First-principles data

Formula, Case, Functional, Remark, Result
the reaction cyclo[C(C)CHCHCHCH]* → CHCHCHCHCC* on Rh(100), -, optB88-vdW//rev-vdW-DF2, the same calculation in rev-vdW-DF2 missed its lab check, activation barrier relative to the adsorbed reactant 0.83 eV
"reaction H2* → 2 H* on I-precovered (4.9 nm⁻²), Al/Rh-terminated RhAl(110)", 1.01 nm² cell, RPBE//rev-vdW-DF2, -, "activation barrier relative to the adsorbed reactant 0.06 eV; E_a of the reverse step, with the products adsorbed apart as the reference 0.53 eV; transition-state energy relative to the gas-phase reactant 0.13 eV; TS energy shift, covered minus clean surface, gas-referenced 0.41 eV"
the reaction AlHCl2* → AlHCl* + Cl* on Co(0001), -, r²SCAN+rVV10//rev-vdW-DF2, the same calculation in rev-vdW-DF2 missed its lab check; a bond is so stretched that an adsorbate may be little more than its pieces; the saddle has no imaginary mode on a rigid slab, activation barrier relative to the adsorbed reactant 0.07 eV
"iodine transfer from cyclo[CH(SiI3)CHCHCHCH]* to the mixed Si–Ti-terminated C54-TiSi2(131) surface (axes a < b < c), giving cyclo[CH(SiI2)CHCHCHCH]* + I*", -, r²SCAN+rVV10//rev-vdW-DF2, "the same calculation in rev-vdW-DF2 missed its lab check; close to its periodic image, so may depend on the cell's size; it probably has a faster way to split", activation barrier relative to the adsorbed reactant 0.04 eV; transition-state energy relative to the gas-phase reactant -2.25 eV
"SiH2I2(ads) → SiH2I(ads) + I(ads) on Si-terminated tetragonal MoSi2(112), C6H6-precovered at 1.8 nm⁻²", 1.65 nm² cell, rev-vdW-DF2, this method missed its lab check on clean surfaces' barriers, activation barrier relative to the adsorbed reactant 0.33 eV; transition-state energy relative to the gas-phase reactant -0.37 eV
reaction AlI3* → AlI2* + I* on Al-terminated θ-CuAl2(001) precovered with 2.2 dmap per nm², "1.83 nm² cell, dmap: 1-dimethylamino-2-propoxide", optB88-vdW//rev-vdW-DF2, the same calculation in rev-vdW-DF2 missed its lab check on clean surfaces' barriers; the surface itself rearranges, activation barrier relative to the adsorbed reactant 0.18 eV
reaction cyclo[C(CH2CH3)CH2CH2CHCH]* → EtCpH* + H* on Al-terminated NiAl(100), EtCpH: 1-ethylcyclopentadiene, RPBE//rev-vdW-DF2, "the barrier may be too low, as DFT didn't follow the whole path", activation barrier relative to the adsorbed reactant 0.91 eV
reaction AlCl3* → AlCl2* + Cl* on Al-terminated RuAl(100) precovered with 2.5 Me-amd per nm², "1.61 nm² cell, Me-amd: N,N'-dimethylacetamidinate", rev-vdW-DF2, "this method missed its lab check on clean surfaces' barriers; the layer rearranges into a higher form than its reference, and a lower one may exist; the barrier may be too high, as the path starts above the reactants' lowest state; the saddle has no imaginary mode on a rigid slab", activation barrier relative to the adsorbed reactant 0.49 eV
reaction Al(EtCp)(CH3)* → Al(EtCp)* + CH3* on Al-terminated Ni2Al3(10-11), -, rev-vdW-DF2, "this method missed its lab check; an adsorbate's ring lies on the surface, and has nearly left its metal; the barrier may be too low, as DFT didn't follow the whole path", activation barrier relative to the adsorbed reactant 0.38 eV
reaction N2H4* → 2 NH2* on Ru(0001) precovered with 1.3 dmpd per nm², "1.59 nm² cell, dmpd: 2,4-dimethylpentadienyl", optB88-vdW//rev-vdW-DF2, the same calculation in rev-vdW-DF2 missed its lab check on clean surfaces' barriers, "activation barrier relative to the adsorbed reactant 0.23 eV; E_a of the reverse step, with the products adsorbed apart as the reference 1.95 eV"
(CH3)3CNH2* → (CH3)3CNH* + H* on Mo(110) precovered with 8.0 Cl/nm², 1.12 nm² cell, r²SCAN+rVV10//rev-vdW-DF2, "the same calculation in rev-vdW-DF2 missed its lab check on clean surfaces' barriers; the layer rearranges into a higher form than its reference, and a lower one may exist", "activation barrier relative to the adsorbed reactant 1.08 eV; transition-state energy relative to the gas-phase reactant 0.71 eV; TS energy shift, covered minus clean surface, gas-referenced 1.52 eV"
reaction AlH2(MeCp)* → AlH2* + (MeCp)* on Al-terminated D023-ZrAl3(110), -, rev-vdW-DF2, this method missed its lab check, activation barrier relative to the adsorbed reactant 0.64 eV; transition-state energy relative to the gas-phase reactant -1.96 eV
reaction Ni(CH2CHCH2)(Cp)* → Ni(cyclo[CCHCHCHCH])(CH2CHCH2)* + H* on Ni/Si-terminated NiSi(111) precovered with 7.8 Ni per nm², 1.16 nm² cell, rev-vdW-DF2, this method missed its lab check on clean surfaces' barriers; an adsorbed state may be short-lived, activation barrier relative to the adsorbed reactant 0.75 eV
"SiH3CH3_ad → CH3_ad + SiH3_ad on Cl-precovered NbSi2(10-12) (Si-term., 9.1 Cl_ad/nm²)", 1.53 nm² cell, RPBE//rev-vdW-DF2, "the surface itself rearranges; an adsorbed state may be short-lived; the layer has a lower arrangement that the search missed; the layer rearranges into a lower form than its reference; the search may have missed a lower arrangement of the layer; may include a further rebuilding of the surface; only an estimate, as no saddle converged; the reactant is unbound in this method, so this means little", activation barrier relative to the adsorbed reactant 2.10 eV
the reaction SiH4* → SiH3* + H* on Si-terminated tetragonal WSi2(112) precovered with 16.9 F per nm², 1.24 nm² cell, r²SCAN+rVV10//rev-vdW-DF2, "the same calculation in rev-vdW-DF2 missed its lab check on clean surfaces' barriers; the surface itself rearranges; the layer has a lower arrangement that the search missed; the layer rearranges into a higher form than its reference, and a lower one may exist; may include a further rebuilding of the surface", activation barrier relative to the adsorbed reactant 1.75 eV
reaction Al(CH3CH(CH2)CH3)Cl* → Al(CH3CH(CH2)CH3)* + Cl* on Al/Cu-terminated η2-CuAl(001) (axes b < c < a), -, rev-vdW-DF2, this method missed its lab check, activation barrier relative to the adsorbed reactant 0.49 eV
reaction Ti(CH3)2(Cp)* → Ti(CH3)(Cp)* + CH3* on Si-terminated TiSi(210) (axes b < c < a), -, RPBE//rev-vdW-DF2, -, activation barrier relative to the adsorbed reactant 0.61 eV
splitting of adsorbed SiBrI into adsorbed SiI and one bromine adatom on the silicon-terminated (210) face of HfSi (axis lengths b < c < a), -, RPBE//rev-vdW-DF2, -, activation barrier relative to the adsorbed reactant 0.12 eV
reaction PtCl2(CO)2* → PtCl2(CO)* + CO* on Si-terminated PtSi(011) (axes b < a < c) precovered with 3.8 N(CH3)2 per nm², 1.58 nm² cell, optB88-vdW//rev-vdW-DF2, the same calculation in rev-vdW-DF2 missed its lab check on clean surfaces' barriers; an adsorbed state may be short-lived; it may split as it lands; DFT didn't follow the whole path, activation barrier relative to the adsorbed reactant 0.39 eV
"surface reaction SiCl3I_ads → SiCl2I_ads + Cl_ads on CoSi2(110), Co/Si termination", -, optB88-vdW//rev-vdW-DF2, "the same calculation in rev-vdW-DF2 missed its lab check; a lower path, on which other bonds change too, may exist", activation barrier relative to the adsorbed reactant 0.76 eV; transition-state energy relative to the gas-phase reactant -0.03 eV
the reaction SiH2Cl2* → SiH2Cl* + Cl* on Si-terminated TaSi2(10-12) precovered with 11.8 Si per nm², 1.53 nm² cell, r²SCAN+rVV10//rev-vdW-DF2, the same calculation in rev-vdW-DF2 missed its lab check on clean surfaces' barriers, "activation barrier relative to the adsorbed reactant 0.70 eV; E_a of the reverse step, with the products adsorbed apart as the reference 1.93 eV; transition-state energy relative to the gas-phase reactant 0.21 eV"
reaction Sc(Me-amd)Cp2* → Sc(CH3NC(CH3)NCH2)Cp2* + H* on Al/Sc-terminated Al3Sc(111) precovered with 3.4 C2H5 per nm², "2.03 nm² cell, Me-amd: N,N'-dimethylacetamidinate", RPBE//rev-vdW-DF2, "the reactant is unbound in this method, so this means little", activation barrier relative to the adsorbed reactant 1.71 eV
conversion of Ir(acac)3* to co-adsorbed Ir(CH3C(O)CC(CH3)O)(acac)2* and H* on Ir(211) covered beforehand with 5.5 H per nm², "1.82 nm² cell, acac: acetylacetonate", rev-vdW-DF2, this method missed its lab check on clean surfaces' barriers, "activation barrier relative to the adsorbed reactant 0.98 eV; TS energy shift, covered minus clean surface, gas-referenced 1.60 eV"
SiHF3(a) → SiHF2(a) + F(a) on the Pt(111) facet, -, RPBE//rev-vdW-DF2, "it probably has a faster way to split; DFT didn't follow the whole path; the reactant is unbound in this method, so this means little", activation barrier relative to the adsorbed reactant 1.47 eV
the reaction Mo(NH2)(CO)4* → Mo(NH2)(CO)3* + CO* on Mo/N-terminated β-Mo2N(001), -, r²SCAN+rVV10//rev-vdW-DF2, "the same calculation in rev-vdW-DF2 missed its lab check; a ligand is bound by another atom than usual; the barrier may be far too high, as the path may not begin at the reactant's lowest pose", activation barrier relative to the adsorbed reactant 0.54 eV
decomposition of Co(CO)3(NO)* to Co(CO)3* + NO* on the (100) face of CoSi terminated by both cobalt and silicon and carrying 20.5 Co adatoms per square nanometer, 1.17 nm² cell, r²SCAN+rVV10//rev-vdW-DF2, the same calculation in rev-vdW-DF2 missed its lab check on clean surfaces' barriers; the energy of spin polarization is rev-vdW-DF2's; an adsorbed state may be short-lived; it may split as it lands; the slab's lower magnetic state isn't used, activation barrier relative to the adsorbed reactant 0.20 eV
Ta(CH3OH)(CH3O)4N* decomposition to Ta(CH3O)4N* and CH3OH* over the N-terminated (10-11) facet of epsilon-TaN, -, rev-vdW-DF2, "this method missed its lab check; the barrier may be far too high, as the path may not begin at the reactant's lowest pose", activation barrier relative to the adsorbed reactant 0.39 eV
reaction AlH3(N(CH3)3)* → AlH2(N(CH3)3)* + H* on Al-terminated Al3Ti(110) precovered with 7.1 Br per nm², 1.4 nm² cell, r²SCAN+rVV10//rev-vdW-DF2, "the same calculation in rev-vdW-DF2 missed its lab check on clean surfaces' barriers; the surface itself rearranges; an adsorbed state may be short-lived; the layer has a lower arrangement that the search missed; the layer rearranges into a higher form than its reference, and a lower one may exist; the search may have missed a lower arrangement of the layer; may include a further rebuilding of the surface", activation barrier relative to the adsorbed reactant 0.35 eV
reaction TiCl4* → TiCl3* + Cl* on Al-terminated γ-TiAl(110) precovered with 3.7 CH3CH(CH2)CH3 per nm², 1.37 nm² cell, r²SCAN+rVV10//rev-vdW-DF2, "the same calculation in rev-vdW-DF2 missed its lab check on clean surfaces' barriers; the layer rearranges into a higher form than its reference, and a lower one may exist; the barrier may be too high, as the path starts above the reactants' lowest state; the surface itself rearranges; may include a further rebuilding of the surface; the slab's lower magnetic state isn't used", activation barrier relative to the adsorbed reactant 0.55 eV
reaction NiCp(NO)* → Ni(cyclo[CCHCHCHCH])(NO)* + H* on Ni-terminated δ-Ni2Si(100) (axes b < a < c) precovered with 22.9 Ni per nm², 1.05 nm² cell, RPBE//rev-vdW-DF2, the program warned about an electronic state, "activation barrier relative to the adsorbed reactant 1.13 eV; transition-state energy relative to the gas-phase reactant -0.70 eV; TS energy shift, covered minus clean surface, gas-referenced -0.58 eV"
reaction Si2H6* → 2 SiH3* on Si-terminated IrSi(011) (axes b < a < c) precovered with 7.6 Si per nm², 1.57 nm² cell, r²SCAN+rVV10//rev-vdW-DF2, the same calculation in rev-vdW-DF2 missed its lab check on clean surfaces' barriers, "activation barrier relative to the adsorbed reactant 0.67 eV; E_a of the reverse step, with the products adsorbed apart as the reference 2.01 eV; transition-state energy relative to the gas-phase reactant 0.22 eV"
"SiI2CH3(ads) → CH3(ads) + SiI2(ads) on ScSi(010) (Sc/Si termination, cell axes c < a < b)", -, optB88-vdW//rev-vdW-DF2, "the same calculation in rev-vdW-DF2 missed its lab check; only an estimate, as no saddle converged; a reactant or product has no intact minimum; further bonds break past the saddle", activation barrier relative to the adsorbed reactant 0.42 eV